Compound  Case  Functional  Remark  Result
bare W(110)  reaction NH2* → NH* + H* (ligand's decomposition on a metal; following NH3 → NH2* + H), 1.13 nm² cell  RPBE//r2SCAN+rVV10  not checked against measurements  energy barrier 0.67 eV; reverse activation energy 1.47 eV
Ge(001)-(2×1):H surface, apart from the reacting sites  reaction Cl* + H* → HCl(g) (recombinative desorption) at facing atoms of two dimer rows (Ge-Cl and Ge-H), cell cross-section 2.56 nm² parallel to the surface  rev-vdW-DF2//r2SCAN+rVV10  r2SCAN+rVV10 missed its lab check on barriers; a spin crossing wasn't calculated; a state with two lone dangling bonds may have a lower, spin-polarized form; no saddle was found  energy barrier 2.19 eV
α-quartz SiO₂(101̄0) surface with 7.6 vicinal Si-OH groups per nm²  etch step (*O)SiF3 + HF(g) + H2O(g) → *OH + H2O(g) + SiF4(g) (HF breaking the last Si-O back bond, with H2O as the proton's relay; once the site has reacted with 2 HF), computational cell spanning 1.31 nm² in the surface plane  HSE06-D3(BJ)//r2SCAN+rVV10 with a ωB97M-V cluster correction  r2SCAN+rVV10 missed its lab check on barriers; a higher saddle may lie on the way; a lower path may exist; the saddle covers only a later part of the step  ΔE‡ relative to the adsorbed reactants 1.38 eV; E(TS) − E(separated reactants) 0.18 eV
diamond(100)-(2×1), with one H on each dimer atom  etch step (*C)2(*CH)CH + CF3(g) → (*C)2(*CH)C• + CHF3(g) (CF3• taking H), 1.01 nm² cell  HSE06-D3(BJ)//r2SCAN+rVV10 with a ωB97M-V cluster correction  r2SCAN+rVV10 missed its lab check on barriers; semilocal DFT tends to lower or remove radicals' barriers  ΔE‡ relative to the adsorbed reactants 0.41 eV; E(TS) − E(separated reactants) 0.28 eV; reverse barrier from the adsorbed products 0.61 eV; overall activation energy (maximum energy rise from any state to any later state, desorption included) 0.41 eV
clean GaSb (110)  reaction PH3(g) → PH2* + H* (dissociative adsorption; PH2 goes to the Ga atom and H to the Sb atom) at two bonded surface atoms (bare Ga and bare Sb), cell cross-section 1.58 nm² parallel to the surface  rev-vdW-DF2//r2SCAN+rVV10  r2SCAN+rVV10 missed its lab check on barriers  forward reaction barrier from the adsorbed state 1.32 eV; apparent activation energy (TS relative to the separated reactants) 0.69 eV; reverse activation energy 0.64 eV
Cl/Si(100)-(2×1) with Cl-Si-Si-Cl dimers  etch step Cl(g) → Cl (on the site's own Si), with the surface's Ge-Si parted (the first reaction of Cl• near the Si-Si back bond of (*Ge)(*Si)SiCl2; once the site has reacted with 1 Cl2; Ge in place of one of the site's Si neighbours), computational cell spanning 1.18 nm² in the surface plane  rev-vdW-DF2//r2SCAN+rVV10  r2SCAN+rVV10 missed its lab check on barriers; another bond may react more easily; includes the strain of a crowded layer; semilocal DFT tends to lower or remove radicals' barriers  ΔE‡ relative to the adsorbed reactants 0.01 eV; reverse activation energy 1.95 eV
bare GaAs(111)A-(2×2)  reaction H2S(g) → SH* + H* (dissociative adsorption; SH goes to the Ga atom and H to the As atom) at two bonded surface atoms (bare Ga and bare As), cell cross-section 1.66 nm² parallel to the surface  rev-vdW-DF2//r2SCAN+rVV10  r2SCAN+rVV10 missed its lab check on barriers  forward reaction barrier from the adsorbed state 0.66 eV; apparent activation energy (TS relative to the separated reactants) 0.30 eV; reverse activation energy 0.75 eV
otherwise clean AlN(10-10)  reaction Ga(CH3)2* → GaCH3* + CH3* (decomposition of an adsorbed fragment; the group's CH3 moves to a surface Al atom that is three or more bonds from its site, and its Ga atom bonds to a surface N atom that is two bonds from its site) at two bonded surface atoms (Al-H and N-Ga(CH3)2), 1.23 nm² cell  RPBE//r2SCAN+rVV10  r2SCAN+rVV10 missed its lab check on barriers  energy barrier 0.28 eV; reverse activation energy 0.26 eV